Computed values

[LAK on r²SCAN geometries] amorphous In-Ga-Zn oxide (In:Ga:Zn = 2:1:1), O atom (neighbours Zn at 1.90 Å (which has 3 O), Zn at 2.01 Å (4 O), In at 2.11 Å (4 O), In at 2.33 Å (6 O); 2.67 Å from the defect) at an O vacancy (charge +1; the missing O was bonded to 2 In and 2 Zn; nearest metals In at 2.1 Å, Zn at 2.2 Å, In at 2.3 Å, Zn at 2.5 Å and Zn at 3.5 Å) (remark: not checked against measurements; a learned potential made the glass; it may ionize in a larger cell; this form is never the stable one in HSE06): A_iso(¹⁷O) = -77.0 MHz, principal value of A(¹⁷O) with the smallest magnitude = -67.0 MHz, ¹⁷O HFC tensor principal value of intermediate magnitude = -67.0 MHz, ¹⁷O HFC tensor principal value of greatest magnitude = -97.0 MHz
[DFT (r2SCAN)] amorphous In-Ga-Zn oxide (In:Ga:Zn = 2:3:1), O atom (neighbours Ga at 1.83 Å (which has 4 O), Ga at 1.84 Å (3 O), Zn at 1.95 Å (4 O); 2.42 Å from the defect) at an O vacancy (charge +1; the missing O was bonded to 2 In and 1 Ga; nearest metals Ga at 1.8 Å, In at 2.5 Å, In at 2.5 Å, Zn at 2.9 Å and Ga at 3.0 Å) (remark: not checked against measurements; a learned potential made the glass; it may ionize in a larger cell; this form is never the stable one in HSE06): A_iso(¹⁷O) = -104 MHz, principal value of A(¹⁷O) with the smallest magnitude = -95.0 MHz, ¹⁷O HFC tensor principal value of intermediate magnitude = -96.0 MHz, ¹⁷O HFC tensor principal value of greatest magnitude = -123 MHz
[DFT (r2SCAN)] a-InGaZnO₄, O atom (neighbours Ga at 1.85 Å (which has 4 O), In at 2.12 Å (5 O), In at 2.19 Å (4 O); 3.22 Å from the defect) at an O vacancy (charge +1; the missing O was bonded to 1 In and 3 Zn; nearest metals Zn at 1.9 Å, Zn at 2.0 Å, In at 2.2 Å, Zn at 2.4 Å and Ga at 3.4 Å) (remark: not checked against measurements; a learned potential made the glass; it may ionize in a larger cell; this form is never the stable one in HSE06): A_iso(¹⁷O) = -101 MHz, principal value of A(¹⁷O) with the smallest magnitude = -94.0 MHz, ¹⁷O HFC tensor principal value of intermediate magnitude = -94.0 MHz, ¹⁷O HFC tensor principal value of greatest magnitude = -116 MHz
[LAK on r²SCAN geometries] a-InGaZnO (In:Ga:Zn = 2:1:2), O atom (neighbours In at 2.05 Å (which has 4 O), Zn at 2.06 Å (4 O), In at 2.16 Å (5 O), In at 2.38 Å (6 O); 2.68 Å from the defect) at interstitial H (charge 0; as H on metal; nearest metals Zn at 1.7 Å, Ga at 3.0 Å, Zn at 3.4 Å, In at 3.4 Å and In at 3.5 Å) (remark: a learned potential made the glass; the structure isn't a minimum in HSE06; this form is never the stable one in HSE06): A_iso(¹⁷O) = -37.8 MHz, principal value of A(¹⁷O) with the smallest magnitude = -24.2 MHz, ¹⁷O HFC tensor principal value of intermediate magnitude = -24.3 MHz, ¹⁷O HFC tensor principal value of greatest magnitude = -65.0 MHz
[DFT (r2SCAN)] non-crystalline In-Ga oxide of metal composition In:Ga = 1:2, O atom (neighbours Ga at 1.82 Å (which has 4 O), Ga at 1.88 Å (4 O), In at 2.15 Å (4 O); 2.83 Å from the defect) at an O vacancy (charge +1; the missing O was bonded to 1 In and 3 Ga; nearest metals Ga at 2.1 Å, In at 2.1 Å, Ga at 2.2 Å, Ga at 2.4 Å and Ga at 3.2 Å) (remark: not checked against measurements; a learned potential made the glass; it may ionize in a larger cell; this form is never the stable one in HSE06): A_iso(¹⁷O) = -101 MHz, principal value of A(¹⁷O) with the smallest magnitude = -91.0 MHz, ¹⁷O HFC tensor principal value of intermediate magnitude = -91.0 MHz, ¹⁷O HFC tensor principal value of greatest magnitude = -119 MHz
[HSE06 on r²SCAN geometries] amorphous In-Ga-Zn oxide (In:Ga:Zn = 1:2:1), O atom (neighbours Ga at 1.93 Å (which has 4 O), Ga at 1.96 Å (3 O), Zn at 2.20 Å (5 O), In at 2.29 Å (6 O); 2.67 Å from the defect) at an O vacancy (charge +1; the missing O was bonded to 1 In, 1 Ga and 1 Zn; nearest metals Ga at 1.9 Å, Zn at 2.0 Å, In at 2.9 Å, Ga at 3.1 Å and Ga at 3.2 Å) (remark: not checked against measurements; a learned potential made the glass; this form is never the stable one in HSE06): A_iso(¹⁷O) = -51.1 MHz, principal value of A(¹⁷O) with the smallest magnitude = -38.5 MHz, ¹⁷O HFC tensor principal value of intermediate magnitude = -38.6 MHz, ¹⁷O HFC tensor principal value of greatest magnitude = -76.4 MHz
[LAK on r²SCAN geometries] non-crystalline In-Ga oxide of metal composition In:Ga = 2:1, O atom (neighbours Ga at 1.95 Å (which has 4 O), In at 2.11 Å (5 O), In at 2.21 Å (5 O), In at 2.35 Å (6 O); 2.15 Å from the defect) at an O vacancy (charge +1; the missing O was bonded to 4 In; nearest metals In at 2.1 Å, In at 2.2 Å, In at 2.4 Å, In at 2.5 Å and Ga at 3.4 Å) (remark: not checked against measurements; a learned potential made the glass; it may ionize in a larger cell; this form is never the stable one in HSE06): A_iso(¹⁷O) = -73.8 MHz, principal value of A(¹⁷O) with the smallest magnitude = -66.9 MHz, ¹⁷O HFC tensor principal value of intermediate magnitude = -67.0 MHz, ¹⁷O HFC tensor principal value of greatest magnitude = -87.4 MHz
[DFT (r2SCAN)] a-Ga₂O₃, O atom (neighbours Ga at 1.84 Å (which has 4 O), Ga at 1.88 Å (4 O), Ga at 2.04 Å (4 O); 2.99 Å from the defect) at an O vacancy holding one H (charge 0; as H on metal; the missing O was bonded to 3 Ga; nearest metals Ga at 1.8 Å, Ga at 1.9 Å, Ga at 2.1 Å, Ga at 3.1 Å and Ga at 3.3 Å) (remark: not checked against measurements; a learned potential made the glass; this form is never the stable one in HSE06): A_iso(¹⁷O) = -139 MHz, principal value of A(¹⁷O) with the smallest magnitude = -124 MHz, ¹⁷O HFC tensor principal value of intermediate magnitude = -125 MHz, ¹⁷O HFC tensor principal value of greatest magnitude = -167 MHz
[HSE06 on r²SCAN geometries] non-crystalline In-Zn oxide of metal composition In:Zn = 5:1, O atom (neighbours In at 2.12 Å (which has 4 O), In at 2.23 Å (4 O), In at 2.25 Å (6 O), In at 2.33 Å (6 O); 2.53 Å from the defect) at an O vacancy (charge +1; the missing O was bonded to 3 In and 1 Zn; nearest metals In at 1.7 Å, Zn at 2.4 Å, In at 2.7 Å, In at 2.9 Å and In at 2.9 Å) (remark: not checked against measurements; a learned potential made the glass; it may ionize in a larger cell; this form is never the stable one in HSE06): A_iso(¹⁷O) = -70.6 MHz, principal value of A(¹⁷O) with the smallest magnitude = -60.9 MHz, ¹⁷O HFC tensor principal value of intermediate magnitude = -61.5 MHz, ¹⁷O HFC tensor principal value of greatest magnitude = -89.5 MHz
[HSE06 on r²SCAN geometries] amorphous In-Ga-Zn oxide (In:Ga:Zn = 1:1:4), O atom (neighbours Zn at 1.96 Å (which has 4 O), Zn at 2.01 Å (4 O), In at 2.10 Å (5 O), In at 2.23 Å (5 O); 2.5 Å from the defect) at interstitial H (charge 0; as H on metal; nearest metals Zn at 1.8 Å, Zn at 2.0 Å, In at 2.4 Å, Zn at 2.6 Å and In at 3.0 Å) (remark: a learned potential made the glass; the structure isn't a minimum in HSE06; this form is never the stable one in HSE06): A_iso(¹⁷O) = -22.9 MHz, principal value of A(¹⁷O) with the smallest magnitude = -10.9 MHz, ¹⁷O HFC tensor principal value of intermediate magnitude = -11.4 MHz, ¹⁷O HFC tensor principal value of greatest magnitude = -46.3 MHz
[LAK on r²SCAN geometries] non-crystalline In-Ga oxide of metal composition In:Ga = 1:5, O atom (neighbours Ga at 1.85 Å (which has 2 O), Ga at 1.88 Å (5 O), Ga at 1.93 Å (5 O); 3.0 Å from the defect) at an O vacancy holding one H (charge 0; as H on metal; the missing O was bonded to 3 Ga; nearest metals Ga at 1.8 Å, Ga at 2.1 Å, Ga at 2.3 Å, Ga at 3.2 Å and Ga at 3.3 Å) (remark: not checked against measurements; a learned potential made the glass; it may ionize in a larger cell; this form is never the stable one in HSE06): A_iso(¹⁷O) = -75.0 MHz, principal value of A(¹⁷O) with the smallest magnitude = -64.1 MHz, ¹⁷O HFC tensor principal value of intermediate magnitude = -64.4 MHz, ¹⁷O HFC tensor principal value of greatest magnitude = -96.6 MHz
[DFT (r2SCAN)] non-crystalline Ga-Zn oxide of metal composition Ga:Zn = 5:1, O atom (neighbours Ga at 1.81 Å (which has 4 O), Zn at 1.90 Å (4 O), Zn at 1.97 Å (5 O); 2.46 Å from the defect) at an O vacancy holding two H (charge +1; as unbonded H and H on metal; the missing O was bonded to 3 Ga; nearest metals Ga at 1.7 Å, Ga at 2.1 Å, Ga at 2.5 Å, Ga at 3.0 Å and Ga at 3.4 Å) (remark: a learned potential made the glass; this form is never the stable one in HSE06): A_iso(¹⁷O) = -20.7 MHz, principal value of A(¹⁷O) with the smallest magnitude = -10.0 MHz, ¹⁷O HFC tensor principal value of intermediate magnitude = -10.1 MHz, ¹⁷O HFC tensor principal value of greatest magnitude = -42.1 MHz
[DFT (r2SCAN)] a-InGaZnO (In:Ga:Zn = 2:1:3), O atom (neighbours Zn at 1.92 Å (which has 4 O), In at 2.03 Å (4 O), In at 2.09 Å (6 O); 3.18 Å from the defect) at an O vacancy (charge +1; the missing O was bonded to 1 In and 2 Zn; nearest metals Zn at 1.6 Å, In at 2.0 Å, Zn at 2.5 Å, Zn at 3.3 Å and Zn at 3.4 Å) (remark: not checked against measurements; a learned potential made the glass; the structure isn't a minimum in HSE06; it may ionize in a larger cell; this form is never the stable one in HSE06): A_iso(¹⁷O) = -52.1 MHz, principal value of A(¹⁷O) with the smallest magnitude = -38.4 MHz, ¹⁷O HFC tensor principal value of intermediate magnitude = -38.9 MHz, ¹⁷O HFC tensor principal value of greatest magnitude = -79.1 MHz
[DFT (r2SCAN)] a-InGaZnO (In:Ga:Zn = 1:1:2), O atom (neighbours Zn at 1.95 Å (which has 3 O), Zn at 1.98 Å (3 O), In at 2.18 Å (6 O), In at 2.23 Å (5 O); 2.84 Å from the defect) at an O vacancy (charge +1; the missing O was bonded to 1 In, 1 Ga and 2 Zn; nearest metals Zn at 1.9 Å, Zn at 1.9 Å, In at 2.2 Å, Ga at 2.9 Å and Ga at 3.6 Å) (remark: not checked against measurements; a learned potential made the glass; it may ionize in a larger cell; this form is never the stable one in HSE06): A_iso(¹⁷O) = -60.3 MHz, principal value of A(¹⁷O) with the smallest magnitude = -50.4 MHz, ¹⁷O HFC tensor principal value of intermediate magnitude = -50.6 MHz, ¹⁷O HFC tensor principal value of greatest magnitude = -79.9 MHz
[DFT (r2SCAN)] a-InGaZnO (In:Ga:Zn = 1:3:2), O atom (neighbours Ga at 1.84 Å (which has 3 O), Ga at 2.04 Å (4 O), Zn at 2.11 Å (5 O), In at 2.34 Å (5 O); 2.87 Å from the defect) at an O vacancy (charge +1; the missing O was bonded to 2 Ga and 1 Zn; nearest metals Ga at 1.8 Å, Ga at 1.8 Å, Zn at 2.1 Å, Ga at 2.9 Å and Zn at 3.5 Å) (remark: not checked against measurements; a learned potential made the glass; this form is never the stable one in HSE06): A_iso(¹⁷O) = -32.9 MHz, principal value of A(¹⁷O) with the smallest magnitude = -20.7 MHz, ¹⁷O HFC tensor principal value of intermediate magnitude = -20.9 MHz, ¹⁷O HFC tensor principal value of greatest magnitude = -57.0 MHz
[DFT (r2SCAN)] amorphous Ga-Zn oxide (Ga:Zn = 1:1), O atom (neighbours Ga at 1.81 Å (which has 3 O), Zn at 1.88 Å (4 O), Zn at 1.93 Å (5 O); 2.7 Å from the defect) at an O vacancy holding one H (charge 0; as H on metal; the missing O was bonded to 2 Ga and 1 Zn; nearest metals Zn at 1.8 Å, Ga at 1.9 Å, Zn at 2.5 Å, Ga at 2.8 Å and Ga at 3.3 Å) (remark: not checked against measurements; a learned potential made the glass; this form is never the stable one in HSE06): A_iso(¹⁷O) = -48.2 MHz, principal value of A(¹⁷O) with the smallest magnitude = -37.2 MHz, ¹⁷O HFC tensor principal value of intermediate magnitude = -37.4 MHz, ¹⁷O HFC tensor principal value of greatest magnitude = -70.0 MHz